| formula | space group | case | theory | remark | result |
|---|---|---|---|---|---|
| non-crystalline Ga-Zn oxide of metal composition Ga:Zn = 1:2 | - | Ga atom (bonded to 4 O; 3.65 Å from the defect) at interstitial H (charge +1; as a hydroxyl; nearest metals Zn at 2.3 Å, Zn at 2.4 Å, Ga at 2.5 Å, Zn at 2.5 Å and Zn at 2.5 Å) | DFT-r2SCAN | such values missed their lab check; a learned potential made the glass | ⁷¹Ga quadrupolar coupling constant C_Q -20.2 MHz; EFG tensor asymmetry 0.60 |
| clean copper (111) surface | - | reaction NH3 → NH2* + H* (dissociative adsorption), in-plane supercell area 0.88 nm² | RPBE//r2SCAN+rVV10 | not checked against measurements | adsorption energy prior to reaction, negative for binding -0.19 eV; ΔE_rxn from the separated reactants to the product 0.73 eV; energy change from the separated reactants to the product, at the best site located 0.60 eV |
| bare AlN(10-10) | - | surface Al atom (bonded to 3 N, and to Ru of the adsorbate; 0.3 Å above the adsorbate-free surface's top heavy atom) beside intact adsorbed Ru(EtCp)2, coverage 0.59 per nm² | r2SCAN+rVV10 | partly dissociated, with a bond stretched by over 18% | min. Al-N bond distance 1.93 Å; maximum Al–N bond length 1.94 Å; surface–adsorbate Al–Ru bond length 2.63 Å |
| 3C-SiC | F-43m | C_Si-Al_Si complex, 3C polytype, charge -1, Cs symmetry, local vibrational mode: the 4th highest of 4, mostly of atoms other than the defect's C, in a phonon gap | DFT-r2SCAN | - | fraction of the mode's kinetic energy on one C atom 1.70 Å from the defect C (larger fraction of 2 such atoms) 0.34; fractional contribution to the mode kinetic energy from the lesser contributor of 2 carbon atoms 1.70 Å from the defect's carbon 0.31; fraction of the mode's kinetic energy localized on the defect's C atom 0.10 |
| 2H-stacked MoS2 (P63/mmc) in which selenium substitutes for 1% of the sulfur atoms (impurity density 3.7×10²⁰ cm⁻³) | - | bulk layered structure, periodically repeated neutral impurities, r2SCAN+rVV10 lattice of the pure host, spin-orbit coupling not included | TASK on r2SCAN+rVV10 geometries | not checked against measurements | no. of free carriers per dopant (host conduction or valence band) 0.00 |
| Cl-decorated •Ge≡Ge_3 center in the near-interface region of a HfO2/Ge(001) stack | - | in the germanium, 0.4 Å away from interface 1 with HfO2, top (001) face | HISS | one site in one model; the site was built around H, so may be tight; a lower structure may be missing; not checked against measurements | passivation energy E_pass vs. molecular Cl2 (E_F = E_v + E_g/2 of Ge, exothermic if negative) -0.63 eV; HCl passivation energy E_pass with 1/2 H2 evolved (E_F = E_v + E_g/2 of Ge, exothermic if negative) 0.39 eV |
| cubic Y2O3 | - | Sc_Y, yttrium site having 6 oxygen neighbours, mean distance 2.28 Å, excess of spin-up over spin-down worth 1 μB at charge +1 and 0 μB at charge 0 | DFT-HSE06 | the host also self-traps holes; from an extrapolated curve; such barriers missed their lab check, and real ones can be far lower | classical hole-capture energy barrier from the crossing of the configuration-coordinate curves, initial charge 0 0.15 eV; nonradiative hole capture barrier in the Marcus approximation, charge state 0 before capture 0.17 eV |
| surface decomposition of H2O* to OH* + H* on the Al termination of Ni2Al3(10-11) | - | - | optB88-vdW//rev-vdW-DF2 | not checked against measurements | reaction energy with each species adsorbed separately -1.66 eV |
| NH2/NH-terminated β-Si3N4(0001) with 6.0 NH2 nm⁻² and 6.0 NH nm⁻² | - | N atom (in a molecule with no bond to the surface; bonded to 2 H and C; accepting an H bond from N, donating 2 H bonds to N) of intact adsorbed (3-aminopropyl)triethoxysilane, coverage = 0.67/nm2 | r2SCAN+rVV10 | - | bond length d(N-H) 1.02 Å; bond length d(N-C) 1.46 Å; H-bond distance as acceptor, measured to the H on the donor N 2.08 Å; minimum hydrogen–acceptor distance in hydrogen bonds donated to nitrogen 2.03 Å; Δz above the uppermost heavy atom of the adsorbate-free surface 1.3 Å |
| gas-phase ligand exchange CrO2Cl2 + Al(N(CH3)2)3 → CrO2(N(CH3)2)Cl + Al(N(CH3)2)2Cl | - | - | PBE0-D3(BJ)//ωB97X-D3(BJ) | not checked against measurements; part of the path wasn't followed, so the barrier may be higher | singlet TS enthalpy relative to isolated reactants (T = 298 K) -32.1 kJ mol⁻¹ |
| gas-phase conversion of RuClF4 to RuCl2F3 via protonolysis by HCl with release of HF | - | - | r2SCAN-D4//ωB97X-D3(BJ) | the same calculation in ωB97M-V missed its lab check on transition metals' reaction enthalpies | H(products) − H(reactants) at 298 K -26.2 kJ mol⁻¹ |
| Ir | Fm-3m | Nb randomly substituted for Ir, defect-to-lattice-site ratio 12.0:100 | DFT-PBEsol | - | atomic RMSD from ideal lattice sites 0.05 Å; maximum principal strain of any cell against the equal-volume ideal crystal, uncertainty up to 2 percentage points 0.1 % |
| non-crystalline In-Zn oxide of metal composition In:Zn = 2:1 | - | O atom (neighbours Zn at 1.88 Å (which has 4 O), In at 2.09 Å (5 O), In at 2.13 Å (6 O); 3.49 Å from the defect) at an O vacancy (charge +2; the missing O was bonded to 3 In; nearest metals In at 2.1 Å, In at 2.5 Å, In at 2.8 Å, Zn at 3.0 Å and Zn at 3.3 Å), spectrum broadened by 1 eV, photon energies calibrated using the experimental ZnO peak | r2SCAN with a full core hole | not checked against measurements; a learned potential made the glass; includes a lasting rearrangement of the glass | O K-edge absorption cross section at the 1st of 4 peaks 0.85 Mb; O K-edge XANES peak height (absolute cross section, 2nd of 4 peaks) 0.79 Mb; oxygen K-edge X-ray absorption cross section at peak 3 of 4 0.46 Mb; σ_abs at the 4th of 4 O K-edge maxima 0.48 Mb |
| amorphous In-Zn oxide (In:Zn = 5:1) | - | O atom (bonded to 4 In; 2.45 Å from the defect) at an O vacancy (charge +2; the missing O was bonded to 3 In and 1 Zn; nearest metals Zn at 2.1 Å, In at 2.4 Å, In at 2.5 Å, In at 2.6 Å and In at 3.1 Å) | LAK on r2SCAN geometries | such values missed their lab check; a learned potential made the glass | ¹⁷O QCC (C_Q) -0.87 MHz |
| monoclinic ZrO2 | P21/c | Ge on Zr's site next to Nb on Zr's site, charge -1, atom: Nb with 7 O at 1.92 to 2.30 Å, part of the defect | DFT-r2SCAN | - | ground-state q_Bader(Nb) 2.81 e |
| the gas-phase protolysis Pt(MeCp)(CH3)2(OH) + H2O → Pt(MeCp)(CH3)(OH)2 + CH4 | - | - | transition-state theory with Eckart tunneling on ωB97M-V//ωB97X-D3(BJ) | this method missed its lab check on rates | log10 of the bimolecular rate constant in cm³/(molecule·s) at 100 °C (high-pressure limit) -37.8; log10 of the bimolecular rate constant in cm³/(molecule·s) at 200 °C (high-pressure limit) -32.9; log10 of the bimolecular rate constant in cm³/(molecule·s) at 300 °C (high-pressure limit) -29.6; log10 of the bimolecular rate constant in cm³/(molecule·s) at 400 °C (high-pressure limit) -27.2 |
| perovskite SrZrO3:Sc,F (1 Sc_Zr + 1 F_O per 8 f.u.) | - | stress-free P1 cell, most stable ordering found, pseudocubic frame with a ≤ b ≤ c | DFT (LDA) | not checked against measurements; includes local shifts around the defects | mean polar off-centring of zirconium along the a axis 0.021 Å; mean Zr polar displacement along the b axis 0.001 Å; polar displacement parallel to c averaged over zirconium sites 0.005 Å; ionic polarization calculated from formal charges 1.7 μC cm⁻² |
| crystalline InGaZnO4 (R3m) at a substitutional Br doping level of 3.1×10²¹/cm³ (O-site fraction 6.25%) | - | Ga and Zn each in their own layers, supercell of neutral dopants, 3m dopant site with 1 Ga and 3 Zn nearest neighbors, lattice constants from undoped r2SCAN, SOC not included | TASK on r2SCAN geometries | the same calculation in HSE06 missed its lab check; the structure may be peculiar to so small a cell | calculated shift in band-gap energy when the undoped host is given as many electrons, balanced by a uniform positive background charge -0.074 eV; shift of the absorption edge to higher energy in the dopant-free host with the same number of extra electrons in jellium 1.866 eV; conductivity effective mass of the undoped host with an equal electron concentration in jellium 0.649 mₑ; unscreened ω_p of the jellium-compensated pristine host at equal electron concentration 2.55 eV |
| amorphous In-Ga-Zn oxide (In:Ga:Zn = 1:4:1) | - | O atom (neighbours Ga at 1.88 Å (which has 4 O), Zn at 2.03 Å (4 O), Zn at 2.03 Å (4 O), In at 2.14 Å (6 O)), defect-free, quenched sample 1, 1 eV broadening, energy scale calibrated to ZnO's measured peak | LAK with a full core hole on r2SCAN geometries | such values missed their lab check; a learned potential made the glass | onset energy of the oxygen K-edge NEXAFS spectrum at the 0.25 Mb level 532.47 eV; center of mass of the O K-edge XAS spectrum between 528 and 548 eV 538.85 eV; location of the 1st of 2 maxima in the O K-edge absorption cross-section 533.9 eV; O K-edge absorption peak energy (2nd of 2 peaks) 536.6 eV |
| C | Fd-3m | Ag on C's site, charge -2, spin 1/2, about Cs symmetry, nucleus: C with 4 C at 1.52 to 1.55 Å, 5.34 Å from the atom with the most spin, mean of 2 alike | DFT-HSE06 | - | A(¹³C) principal value (smallest in magnitude) 18.1 MHz; A(¹³C) principal value (second largest in magnitude) 18.3 MHz; A(¹³C) principal value (largest in magnitude) 23.2 MHz; core polarisation term of the ¹³C isotropic HFCC -1.25 MHz |
| pristine (110) surface of rutile GeO2 | - | ordered monolayer of the phosphonic acid C4H11O3P (R-PO(OH)2 → RPO3H* + H*, R = butyl, H* on a surface anion) | optB88-vdW on rev-vdW-DF2 geometries | not checked against measurements; sensitive to the slab's thickness; a small difference, which magnifies errors; at one density or more, a proton has passed between the heads, so the equation gives their average form | ΔE per added molecule (2.80 → 3.74 molecules/nm², ΔE < 0 favorable) -1.7 eV |
| the reaction Si3H8* → SiH3SiHSiH3* + H* on Si-terminated NbSi2(10-12) precovered with 9.1 Cl per nm² | - | 1.53 nm² cell | harmonic transition-state theory on rev-vdW-DF2 | this method missed its lab check on clean surfaces' barriers; the layer has a lower arrangement that the search missed; the barrier may be too high, as the path starts above the reactants' lowest state; the surface itself rearranges; the layer rearranges into a higher form than its reference, and a lower one may exist; the search may have missed a lower arrangement of the layer; may include a further rebuilding of the surface | log10 of the reactive sticking probability at 300 °C, assuming no blocking by the layer -19.5 |
| hafnon (HfSiO4) | - | V_O-La_Hf complex, charge +2, spin 1/2, about C1 symmetry, nucleus: La with 7 O at 2.28 to 2.44 Å, part of the defect, 4.83 Å from the atom with the most spin | PBEsol on HSE06 geometries | the defect's images may have set the spin's place; the isotropic part lacks core polarization | isotropic hyperfine constant a_iso of ¹³⁹La 8.39 MHz; anisotropic ¹³⁹La hyperfine coupling constant b (A∥ = a + 2b) 15.7 MHz |
| pristine Ru(0001) slab | - | gain peak (mostly the antisymmetric C-H stretch of CH3 bonded to C) in the infrared difference spectrum (after less before, reacting groups only, field normal to the surface, 20 cm-1 line width) of the step ZnEt* → Zn* + Et* (earlier: ZnEt2 dissociates at its bond to Et), 1.0 nm² per periodic cell | r2SCAN+rVV10 | such values missed their lab check in r2SCAN+rVV10; the product may have lower forms | harmonic frequency 3063 cm-1 |